{"compound": "Si-C bond oxidation of Si(OH)F2-CH2SiH3 (cluster model for SiC or SiCO) by aqueous H2O2/F⁻", "system": "3 extra explicit H2O, preassociated etchant at 1 mol/L, multistep oxidation", "method": "ωB97M-V/C-PCM//B3LYP-D4", "remark": "this method missed its lab check", "Gibbs free energy of association of the separated reactants into the reactant complex at 25 °C [kJ mol⁻¹]": 7.5, "G(TS1) − G(separated reactants) for Si–F formation at 25 °C [kJ mol⁻¹]": 25.4, "ΔG(INT1, adduct) at 25 °C relative to separated reactants [kJ mol⁻¹]": -6.8, "G_rel of TS2 (Si–O forming, 3 × H transfer, 25 °C, zero at isolated reactants) [kJ mol⁻¹]": 69.8, "G_rel of intermediate 2 (adduct, 25 °C, reference: reactants at infinite separation) [kJ mol⁻¹]": 30.4, "G(product complex) − G(separated reactants) at 25 °C [kJ mol⁻¹]": -325.8}
{"compound": "Al(CH3)2Cl adsorbed on Al-terminated θ-CuAl2(001) precovered with 2.2 Me-amd per nm²", "system": "1.83 nm² cell, Me-amd: N,N'-dimethylacetamidinate", "method": "rev-vdW-DF2", "remark": "the layer rearranges into a lower form than its reference", "shortest bond from adsorbate Al to surface Al [Å]": 2.75, "nearest surface Al distance from adsorbate Cl [Å]": 2.51, "longest Al-C bond length in the adsorbate [Å]": 2.00, "d(Al–Cl) in the adsorbate [Å]": 2.30}
{"compound": "initially clean Nb(110) after adsorption of 19.6 F atoms per nm²", "system": "reaction HF(g) → F(surface) + 1/2 H2(g), A = 0.92 nm² per surface cell", "method": "rev-vdW-DF2//r2SCAN+rVV10", "remark": "r2SCAN+rVV10 missed its lab check; a rebuilt layer, which a real surface needn't reach", "mean differential reaction energy over the range from zero to this coverage [eV]": -1.62}
{"compound": "HfO2", "space_group": "Pca21", "system": "Si on Hf's site next to a vacancy of O, charge +1, spin 1/2, on the O site with 4 Hf at a mean 2.18 Å, about C1 symmetry, nucleus: Hf with 6 O at 2.05 to 2.24 Å, 3.37 Å from the atom with the most spin", "method": "HSE", "remark": "the electron may be partly the host's own", "∫(ρ↑ − ρ↓) dV over the atom's Voronoi cell [electrons]": 0.150, "spin-up minus spin-down s occupation in the atom's PAW sphere [electrons]": 0.001, "atomic p spin population ρp (PAW sphere) [electrons]": 0.004, "d-projected spin magnetization within the atom's PAW sphere [electrons]": 0.077}
{"compound": "diamond cubic Si", "space_group": "Fd-3m", "system": "Al on Si's site next to Al on Si's site, net spin 1 μB at charge -1 and 0 μB at charge -2", "method": "DD-r2SCAN", "remark": "the pair isn't bound at some charges", "E(-/2-) - E_VBM [eV]": 1.05, "E_CBM - E(-/2-) [eV]": 0.10}
{"compound": "reaction Ti(N(CH3)2)3(Cp)* → Ti(N(CH3)2)2(Cp)* + N(CH3)2* on Si-terminated C54-TiSi2(111) precovered with 8.8 Cl per nm²", "system": "lateral cell area: 1.82 nm²", "method": "optB88-vdW//rev-vdW-DF2", "remark": "the same calculation in rev-vdW-DF2 missed its lab check on clean surfaces' barriers; the surface itself rearranges; counts from the reactant's rearranged layer; the top may be too high, as its layer is in a higher form than the reactant's; may include a further rebuilding of the surface; any barrier to entering the layer is left out", "apparent activation barrier, referenced to the gas-phase reactant [eV]": -0.04}
{"compound": "gas-phase DEA of PtF(acac) releasing the acac⁻ anion and neutral PtF", "system": "acac: acetylacetonato", "method": "ωB97M-V//ωB97X-D3(BJ)", "remark": "not checked against measurements", "thermochemical threshold at 0 K [eV]": 0.89}
{"compound": "Ta2N", "space_group": "P-3m1, #164", "system": "freestanding 0.81-nm-diameter nanowire oriented along the [2-1-10] direction, 12 atoms per unit cell, composition Ta8N4, T = 300 K, transport along the wire axis", "method": "r²SCAN", "remark": "not checked against measurements; magnetic here, unlike the bulk, perhaps spuriously", "conductance in the ballistic limit (Fermi energy shifted by -0.2 eV) [G₀]": 3.30, "conductance in the ballistic limit (Fermi energy shifted by -0.1 eV) [G₀]": 2.51, "conductance in the ballistic limit (Fermi energy shifted by +0.1 eV) [G₀]": 2.64, "conductance in the ballistic limit (Fermi energy shifted by +0.2 eV) [G₀]": 4.46}
{"compound": "ordered Hf0.5Zr0.5O2", "space_group": "Pc, #7", "system": "(Ta_Hf–Mg_Hf) defect complex, polar orthorhombic phase, Hf and Zr in alternate (001) planes, charge -2, spin 1/2, about C1 symmetry, nucleus: Zr with 7 O at 2.04 to 2.27 Å, 3.41 Å from the atom with the most spin", "method": "r2SCAN on HSE06 geometries", "remark": "hardly checked against measurements for such a metal; the isotropic part lacks core polarization; in a test radical the isotropic part was over 25% off the all-electron value", "anisotropic component (A∥ − A_iso)/2 of the ⁹¹Zr hyperfine tensor [MHz]": -0.74}
{"compound": "an O vacancy in amorphous In-Mg oxide (In:Mg = 5:1)", "method": "DD-PBE0", "remark": "a learned potential made the glass; not checked against measurements; only 6 of 24 sites gave a value; in r2SCAN it would probably ionise first at most sites; a larger cell would probably lower r2SCAN's barrier at most sites", "std. dev. over sites of the lowest single-hop barrier for the vacancy to move, charge 0 [eV]": 0.37}
{"compound": "one NH3 molecule on free-standing monolayer h-BN with a 16-atom hole (four rings, fused as in pyrene) whose 10 rim atoms each carry one H", "system": "the relaxed defect's two sides differ, and one is called the upper, at the transition state for passing through", "method": "r2SCAN+rVV10", "harmonic frequency of the guest's 7th highest mode (frozen sheet) [cm⁻¹]": 200, "harmonic frequency of the guest's 8th highest mode (frozen sheet) [cm⁻¹]": 131, "imaginary wavenumber of the unstable mode along the path with the membrane kept stationary [cm⁻¹]": 137}
{"compound": "HCl* + O* → OH* + Cl* on Ni2Al3 (10-11), Al-terminated surface", "method": "harmonic transition-state theory on optB88-vdW//rev-vdW-DF2", "remark": "the same calculation in rev-vdW-DF2 missed its lab check on barriers", "log₁₀(k1/s⁻¹), forward step, per site with θ = 1 for each adsorbed reactant, T = 200 °C": 11.9, "log₁₀(k1/s⁻¹), forward step, per site with θ = 1 for each adsorbed reactant, T = 300 °C": 11.8, "log₁₀(k1/s⁻¹), forward step, per site with θ = 1 for each adsorbed reactant, T = 400 °C": 11.8, "log10 of the reverse rate constant in s⁻¹ at 300 °C, per site at unit coverages": 1.1}
{"compound": "surface reaction CH3CCH* → CH3CC* + H* on aluminum-terminated D023-ZrAl3(110)", "method": "RPBE//rev-vdW-DF2", "remark": "not checked against measurements", "reaction energy relative to isolated adsorbed species, without coadsorbate interactions [eV]": 0.81}
{"compound": "[Cu(C3H5O3)(H2O)2]⁰(aq)", "system": "T-shaped, singlet, ligand bound by 1 carboxyl O, protonated at alcohol O; ligand, in any protonation state: L-lactate", "method": "B3LYP-D4/C-PCM with 12 explicit outer waters", "dav(Cu–O_carboxyl) [Å]": 1.946, "mean bond length ⟨Cu–Ow⟩ [Å]": 2.111, "number of hydrogen bonds donated to outer-sphere water molecules": 4, "no. of H-bonds accepted from outer H₂O": 6}
{"compound": "BaZrO3", "space_group": "Pm-3m", "system": "cubic perovskite structure, in tension along [100], other stresses relaxed", "method": "RPBE", "remark": "the same calculation in r2SCAN missed its lab check; in r2SCAN an instability sets in before the peak", "theoretical tensile strength, taken at the first true-stress peak [GPa]": 17.0}
{"compound": "dissociation of SiI3N(C(CH3)(NCH(CH3)2))(CH(CH3)2)* into SiI2N(C(CH3)(NCH(CH3)2))(CH(CH3)2)* and I* on Co/Si-terminated CoSi2(110)", "method": "rev-vdW-DF2", "remark": "this method missed its lab check; further bonds break past the saddle", "apparent activation barrier, referenced to the gas-phase reactant [eV]": -0.55}
{"compound": "an O vacancy with added N near the interface of amorphous HfO2 on amorphous SiO2", "system": "1.2 Å into the amorphous HfO2 from interface 1", "method": "HSE", "remark": "one site in one model; a metastable level; includes a wider rearrangement of the stack; this method missed its lab check", "E(+2/+1) − EV, with EV of amorphous HfO2 [eV]": 2.50, "E(+1/0) − EV, with EV of amorphous HfO2 [eV]": 2.07}
{"compound": "SiH2I2 on Si-terminated tetragonal WSi2(112) in the presence of preadsorbed bromine (6.4 × 10¹⁴ atoms/cm²)", "system": "lateral cell area: 1.24 nm²", "method": "r2SCAN+rVV10//rev-vdW-DF2", "remark": "the same calculation in rev-vdW-DF2 missed its lab check on clean surfaces; the surface itself rearranges; the layer has a lower arrangement that the search missed", "E_ads (negative if bound) [eV]": -0.50, "shift in adsorption energy vs. the clean surface (positive if weaker) [eV]": 0.16}
{"compound": "Ga-Zn-O in the amorphous phase (Ga:Zn at. ratio 1:1)", "system": "Ga atom (bonded to 4 O; 2.65 Å from the defect) at interstitial H (charge +1; as a hydroxyl; nearest metals Zn at 2.2 Å, Zn at 2.5 Å, Ga at 2.7 Å, Zn at 2.7 Å and Ga at 2.8 Å)", "method": "HSE06 on r2SCAN geometries", "remark": "such values missed their lab check; a learned potential made the glass; includes a lasting rearrangement of the glass", "⁷¹Ga quadrupolar coupling constant C_Q [MHz]": -26.0}
{"compound": "protonolysis reaction RhClI2(g) + HI(g) → RhI3(g) + HCl(g)", "method": "CCSD(T)//ωB97X-D3(BJ)", "remark": "the same calculation in ωB97M-V missed its lab check on transition metals' reaction enthalpies; a ground state's spin is unsure", "heat of reaction ΔH at 298 K [kJ mol⁻¹]": -62.8}
{"compound": "Ga-Zn-O in the amorphous phase (Ga:Zn at. ratio 1:5)", "system": "Zn atom (bonded to 4 O; 3.49 Å from the defect) at an O vacancy (charge +2; the missing O was bonded to 1 Ga and 2 Zn; nearest metals Zn at 1.8 Å, Zn at 1.8 Å, Ga at 2.9 Å, Zn at 3.1 Å and Zn at 3.5 Å)", "method": "HSE06 on r2SCAN geometries", "remark": "such values missed their lab check; a learned potential made the glass", "zinc-67 quadrupolar coupling C_Q [MHz]": 22.2}
{"compound": "SiCl4* on (CH3)3CN-precovered Si-terminated t-MoSi2(112) (2.4 (CH3)3CN per nm²)", "system": "lateral cell area: 1.65 nm²", "method": "r2SCAN+rVV10//rev-vdW-DF2", "remark": "the same calculation in rev-vdW-DF2 missed its lab check on clean surfaces; the clean surface's cell may differ in width", "shift in adsorption energy vs. the clean surface (positive if weaker) [eV]": 0.01}
{"compound": "inward transport of boron atoms at the (110)-oriented tungsten surface", "system": "1.8 B atoms/nm², from the lowest-energy site within 2.15 Å below the surface to the lowest-energy site at a depth of 2.15–4.3 Å", "method": "r2SCAN+rVV10 on rescaled rev-vdW-DF2 geometries", "remark": "not checked against measurements", "ZPE-uncorrected overall barrier [eV]": 2.84}
{"compound": "amorphous multicomponent oxide with In, Ga and Zn cations in a mole ratio of 2:1:3", "system": "O atom (bonded to 1 In and 3 Zn; to 4 Zn without the defect; 2.99 Å from the defect) at an O vacancy holding one H (charge -1; as H on metal; the missing O was bonded to 1 Ga and 3 Zn; nearest metals Ga at 1.8 Å, Zn at 1.9 Å, Zn at 2.5 Å, Zn at 2.9 Å and Zn at 3.3 Å)", "method": "r²SCAN", "remark": "such values missed their lab check; a learned potential made the glass; it may ionize in a larger cell; metals trap two of the electrons, and in HSE06 such forms are almost never as stable as charge +1", "¹⁷O C_Q [MHz]": -2.74, "η (EFG)": 0.67}